Zr3Cu4Si2 (space group P-62m), (11-21) surface
functional: r²SCAN
γ_surf: 1.95 J/m²